Computed values

compound, symmetry, method, logarithmic derivative of the magnetic moment with respect to volume, bulk modulus −V(∂P/∂V) [GPa]
quaternary Heusler MnFeNiGa, -, r²SCAN, 0.89, 142
GdMoO4Br, P-1, r²SCAN, 0.01, 53.8
Pd1 Pt5, "P4/mmm, No. 123", r²SCAN, 22.1, 245
Sb2 Sc6 Zn1, "P-62m, No. 189", r²SCAN, 0.25, 71.5
Mn2 Se1 Te3, "Pm, No. 6", r²SCAN+rVV10, 0.49, 33.4
Ti5TaC4, C2/m, r²SCAN, 0.08, 196
Co1 Fe1 Si2 Y2, "P-4m2, No. 115", r²SCAN, 2.93, 90.7
Fe1 Ir9 Ta2, "P4/mmm, No. 123", r²SCAN, 0.67, 332
Cr3 Ni1 V4, "Pmmm, No. 47", r²SCAN, 3.61, 146
Mn1 N2 Zr4, "Cmcm, No. 63", r²SCAN, 1.67, 149
Co1 Mn1 Si2, "P2_1, No. 4", r²SCAN, 1.14, 204
Co2 Sn3, "R-3c, No. 167", r²SCAN, 3.42, 86.1
Al2 Ga1 V2, "C2/c, No. 15", r²SCAN, 3.80, 107
Cr1 In1 Te4, "C2/m, No. 12", r²SCAN+rVV10, 0.65, 46.3
CsCl-type GdAg, Pm-3m, r²SCAN, 0.05, 67.7
Cr1 Pt6 Sc1, "P4/mmm, No. 123", r²SCAN, 0.60, 225
Co1 Fe1 Ga2 Hf2 Ir2, "P-4m2, No. 115", r²SCAN, 6.33, 157
Ca6 P1 S4, "Cmcm, No. 63", r²SCAN, 0.10, 52.4
Ba2 Cu1 O6 Ru1, "I4/mmm, No. 139", r²SCAN, -0.08, 120
Ba2 Ca1 Cu1 F14 Ga2, "C2/c, No. 15", r²SCAN, 0.13, 62.0
In2 Sc9 Zr1, "P4/mmm, No. 123", r²SCAN, 1.05, 64.2
Co1 Ir3, "P4/mmm, No. 123", r²SCAN, 1.37, 318
Hf5Bi4, I4/m, r²SCAN+rVV10, 1.80, 63.6
Al12 Mn1, "Im-3, No. 204", r²SCAN, 3.96, 81.4